DFT results

Calculations on the reaction MoOF5* + H2 → MoHOF4* + HF on amorphous Al2O3 with 7.2 OH per nm², carrying the product of MoF6 → MoF5* + F* (with one of the surface's O pulled off it and onto the Mo in the product's settled form, so that the unit has no bond to the surface) (surface cell area 1.11 nm², p = 10 Pa) with transition-state theory on r²SCAN+rVV10 (remark: not checked against measurements; one patch of a glass that a learned potential made; the precursor's own reaction is doubtful; the slab has a lower form) yield a log10 of the net rate per site in s⁻¹, ignoring competing reactions (150 °C) of -16.3, a log10 of the net rate per site in s⁻¹, ignoring competing reactions (250 °C) of -12.7, a log10 of the net rate per site in s⁻¹, ignoring competing reactions (350 °C) of -10.3 and a log10 of the net rate per site in s⁻¹, ignoring competing reactions (450 °C) of -8.5.
Calculations on the reaction Ru(tmm)(CO)3 → Ru(tmm)(CO)2* + CO (Ru(tmm)(CO)3 = tricarbonyl(trimethylenemethane)ruthenium) at a full inhibitor layer of (dimethylamino)trimethylsilane (bound by SiMe3(NMe2) + H* → SiC3H9* + C2H7N; 2.8 per nm²), less one molecule per cell, on Cu2O(100) with 5.6 bridging OH per 100 Å² (model for the native oxide on copper) (surface cell area 1.43 nm², p = 10 Pa) with transition-state theory on r²SCAN+rVV10 (remark: not checked against measurements; with estimated vibrations) yield a log10 of the net rate per site in s⁻¹, ignoring competing reactions (150 °C) of -13.6, a log10 of the net rate per site in s⁻¹, ignoring competing reactions (250 °C) of -11.4 and a log10 of the net rate per site in s⁻¹, ignoring competing reactions (350 °C) of -9.8.
Calculations on the reaction [C4H9S]* + MoO2Cl2 → Cl* + [C4H9S]MoO2Cl at a full inhibitor layer of butanethiol (bound by BuSH + OH* → C4H9S* + H2O; 3.1 per nm²) on a-Ta2O5 slab with 4.7 surface OH per nm² (surface cell area 1.27 nm², p = 10 Pa) with transition-state theory on HSE06-D3(BJ)//r²SCAN+rVV10 (remark: not checked against measurements; an unconfirmed saddle; one patch of a glass that a learned potential made; the slab has a lower form; with estimated vibrations) yield a log10 of the net rate per site in s⁻¹, ignoring competing reactions (250 °C) of 3.8, a log10 of the net rate per site in s⁻¹, ignoring competing reactions (400 °C) of 2.7 and a log10 of the net rate per site in s⁻¹, ignoring competing reactions (550 °C) of 2.0.
With transition-state theory on optB88-vdW//r²SCAN+rVV10, we obtain for the reaction [C3H8N]* + HfCp(NMe2)3 → NMe2* + [C3H8N]Hf(C5H5)(NMe2)2* (HfCp(NMe2)3 = (cyclopentadienyl)tris(dimethylamido)hafnium) at a full inhibitor layer of trimethylamine (bound by NMe3 → C3H8N* + ½ H2; 3.4 per nm²) on bare W(110) (1.48 nm² cell, gas at 10 Pa) (remark: not checked against measurements; from a constrained structure, not a true saddle; the final products' energy is unknown; with estimated vibrations) a log10 of the net rate per site in s⁻¹, ignoring competing reactions (150 °C) of -36.3, a log10 of the net rate per site in s⁻¹, ignoring competing reactions (250 °C) of -30.7 and a log10 of the net rate per site in s⁻¹, ignoring competing reactions (350 °C) of -26.9.
With transition-state theory on optB88-vdW//r²SCAN+rVV10, we obtain for the reaction [C8H17S]* + HfCp(NMe2)3 → NMe2* + [C8H17S]Hf(C5H5)(NMe2)2 (HfCp(NMe2)3 = (cyclopentadienyl)tris(dimethylamido)hafnium) at a full inhibitor layer of 1-octanethiol (bound by OctSH → C8H17S* + ½ H2; 6.1 per nm²) on Cu(111) (clean surface) (surface cell area 1.48 nm², p = 10 Pa) (remark: not checked against measurements; a surface atom is drawn up, over an unknown barrier; an inhibitor lifts off the surface, over an unknown barrier; from a constrained structure, not a true saddle; the final products' energy is unknown; with estimated vibrations) a log10 of the net rate per site in s⁻¹, ignoring competing reactions (150 °C) of -48.6, a log10 of the net rate per site in s⁻¹, ignoring competing reactions (250 °C) of -39.8 and a log10 of the net rate per site in s⁻¹, ignoring competing reactions (350 °C) of -33.8.
Calculations on the reaction Mo(CO)6 → Mo(CO)5* + CO at a full inhibitor layer of acetic acid (bound by AcOH + NH2* → C2H3O2* + NH3; 4.3 per nm²), less one molecule per cell, on a-Si3N4 with an areal density of 4.3 per nm² for NH2 and 4.3 per nm² for NH (surface cell area 1.16 nm², p = 10 Pa) with transition-state theory on r²SCAN+rVV10 (remark: not checked against measurements; its edge-sharing tetrahedra may be unusually reactive; one patch of a glass that a learned potential made; the slab has a lower form; with estimated vibrations) yield a log10 of the net rate per site in s⁻¹, ignoring competing reactions (150 °C) of -8.0, a log10 of the net rate per site in s⁻¹, ignoring competing reactions (250 °C) of -6.5 and a log10 of the net rate per site in s⁻¹, ignoring competing reactions (350 °C) of -5.5.
Calculations on the reaction [C4H9O3P]H* + HfI4 → [C4H9O3P]HfI3* + HI at a full inhibitor layer of butylphosphonic acid (bound by BuPO3H2 + OH* → PC4H10O3* + H2O; 3.4 per nm²), less one molecule per cell, on a-SiO2 slab with 4.1 surface OH per nm² (surface cell area 1.45 nm², p = 10 Pa) with transition-state theory on optB88-vdW//r²SCAN+rVV10 (remark: not checked against measurements; a chelated product may be lower; from a constrained structure, not a true saddle; one patch of a glass that a learned potential made; the products lie above the transition state; the slab has a lower form; with estimated vibrations) yield a log10 of the net rate per site in s⁻¹, ignoring competing reactions (150 °C) of 3.8, a log10 of the net rate per site in s⁻¹, ignoring competing reactions (250 °C) of 3.9 and a log10 of the net rate per site in s⁻¹, ignoring competing reactions (350 °C) of 3.9.
Calculations on the reaction SiH3Me → SiH2Me* + H* (SiH3Me = methylsilane) on a-HfO2 slab with 6.7 surface OH per nm² (surface cell area 1.19 nm², p = 10 Pa) with transition-state theory on optB88-vdW//r²SCAN+rVV10 (remark: r2SCAN+rVV10 missed its lab check on sticking probabilities; one patch of a glass that a learned potential made; the product can fall back, so it assumes a further step that takes 1 s; the product is barely a minimum; with estimated vibrations) yield a log10 of the net rate per site in s⁻¹, ignoring competing reactions (150 °C) of -17.1, a log10 of the net rate per site in s⁻¹, ignoring competing reactions (250 °C) of -16.5, a log10 of the net rate per site in s⁻¹, ignoring competing reactions (350 °C) of -16.0 and a log10 of the net rate per site in s⁻¹, ignoring competing reactions (450 °C) of -15.7.
Calculations on the reaction benzotriazole → C6H4N3* + H* (by N-H scission) on Mo(110) (clean surface) (surface cell area 1.12 nm², p = 10 Pa) with transition-state theory on r²SCAN+rVV10 (remark: this method missed its lab check on sticking probabilities; with estimated vibrations) yield a log10 of the net rate per site in s⁻¹, ignoring competing reactions (150 °C) of 2.5, a log10 of the net rate per site in s⁻¹, ignoring competing reactions (250 °C) of 4.1, a log10 of the net rate per site in s⁻¹, ignoring competing reactions (350 °C) of 4.3 and a log10 of the net rate per site in s⁻¹, ignoring competing reactions (450 °C) of 4.3.
With transition-state theory on optB88-vdW//r²SCAN+rVV10, we obtain for the reaction RuCp2 → C10H9Ru* + H* (by C-H scission, on the surface's metal atoms; RuCp2 = bis(cyclopentadienyl)ruthenium) at a full inhibitor layer of trimethoxy(propyl)silane (bound by Si(nPr)(OMe)3 → SiC5H13O2* + CH3O*; 1.7 per nm²) on clean TiN(100) (surface cell area 1.78 nm², p = 10 Pa) (remark: not checked against measurements; assumes that the H is carried off; no saddle was found; the products lie above the transition state; with estimated vibrations) a log10 of the net rate per site in s⁻¹, ignoring competing reactions (150 °C) of -17.8, a log10 of the net rate per site in s⁻¹, ignoring competing reactions (250 °C) of -14.2 and a log10 of the net rate per site in s⁻¹, ignoring competing reactions (350 °C) of -11.7.
With transition-state theory on optB88-vdW//r²SCAN+rVV10, we obtain for the reaction Ru(tmm)(CO)3 → Ru(tmm)(CO)2* + CO* (Ru(tmm)(CO)3 = tricarbonyl(trimethylenemethane)ruthenium) on Ru(0001), with a quarter layer of O in hcp hollows (2×2) (1.01 nm² cell, gas at 10 Pa) (remark: r2SCAN+rVV10 missed its lab check on sticking probabilities; the product can fall back, so it assumes a further step that takes 1 s) a log10 of the net rate per site in s⁻¹, ignoring competing reactions (150 °C) of 2.9, a log10 of the net rate per site in s⁻¹, ignoring competing reactions (250 °C) of 2.6, a log10 of the net rate per site in s⁻¹, ignoring competing reactions (350 °C) of 2.3 and a log10 of the net rate per site in s⁻¹, ignoring competing reactions (450 °C) of 2.0.
Calculations on the reaction O-H* + Ru(EtCp)2 → O-Ru(EtCp)* + EtCpH (Ru(EtCp)2 = bis(ethylcyclopentadienyl)ruthenium) at a full inhibitor layer of bis(dimethylamino)dimethylsilane (bound by SiMe2(NMe2)2 + H* → SiC4H12N* + C2H7N; 2.3 per nm²) on hydroxylated m-ZrO2(-111) with 4.5 × 10¹⁴ bridging OH/cm² (surface cell area 1.33 nm², p = 10 Pa) with transition-state theory on HSE06-D3(BJ)//r²SCAN+rVV10 (remark: not checked against measurements; from a constrained structure, not a true saddle; its electronic state is in doubt; the final products' energy is unknown; the reference layer relaxed to a lower form; with estimated vibrations) yield a log10 of the net rate per site in s⁻¹, ignoring competing reactions (150 °C) of -77.1, a log10 of the net rate per site in s⁻¹, ignoring competing reactions (250 °C) of -62.8 and a log10 of the net rate per site in s⁻¹, ignoring competing reactions (350 °C) of -53.0.
Calculations on the reaction Ru(dmpd)2 → C14H21Ru* + H* (by C-H scission, on the surface's metal atoms; Ru(dmpd)2 = bis(2,4-dimethylpentadienyl)ruthenium) on bare cubic TaN(100), distorted (1.54 nm² cell, gas at 10 Pa) with transition-state theory on rev-vdW-DF2//r²SCAN+rVV10 (remark: this method missed its lab check on sticking probabilities; includes a rearrangement of the surface; its electronic state is in doubt; other bonds change too; the adsorbed molecule has a nearly broken bond; the ideal slab's distortion is peculiar to this cell) yield a log10 of the net rate per site in s⁻¹, ignoring competing reactions (150 °C) of 4.2, a log10 of the net rate per site in s⁻¹, ignoring competing reactions (250 °C) of 4.1, a log10 of the net rate per site in s⁻¹, ignoring competing reactions (350 °C) of 4.1 and a log10 of the net rate per site in s⁻¹, ignoring competing reactions (450 °C) of 4.1.
Calculations on the reaction butanal → butanal* (bound by its C and its O) on amorphous WO3 with 4.1 OH per nm² (a model of tungsten's native oxide) (1.46 nm² cell, gas at 10 Pa) with transition-state theory on HSE06-D3(BJ)//r²SCAN+rVV10 (remark: r2SCAN+rVV10 missed its lab check on sticking probabilities; a higher saddle may lie on the way; an unconfirmed saddle; from a constrained structure, not a true saddle; one patch of a glass that a learned potential made; the product can fall back, so it assumes a further step that takes 1 s; with estimated vibrations) yield a log10 of the net rate per site in s⁻¹, ignoring competing reactions (150 °C) of -9.2, a log10 of the net rate per site in s⁻¹, ignoring competing reactions (250 °C) of -10.3, a log10 of the net rate per site in s⁻¹, ignoring competing reactions (350 °C) of -11.0 and a log10 of the net rate per site in s⁻¹, ignoring competing reactions (450 °C) of -11.5.
With transition-state theory on optB88-vdW//r²SCAN+rVV10, we obtain for the reaction Ru(EtCp)2 → C14H17Ru* + H* (by C-H scission; Ru(EtCp)2 = bis(ethylcyclopentadienyl)ruthenium) at a full inhibitor layer of ethanol (bound by EtOH → C2H5O* + ½ H2; 5.4 per nm²) on Co(0001) (clean surface) (surface cell area 1.47 nm², p = 10 Pa) (remark: not checked against measurements; a product has no bond to the surface, and might desorb; an unconfirmed saddle; assumes that the H is carried off; the inhibitors move aside, over an unknown barrier; with estimated vibrations) a log10 of the net rate per site in s⁻¹, ignoring competing reactions (150 °C) of -23.8, a log10 of the net rate per site in s⁻¹, ignoring competing reactions (250 °C) of -19.5 and a log10 of the net rate per site in s⁻¹, ignoring competing reactions (350 °C) of -16.5.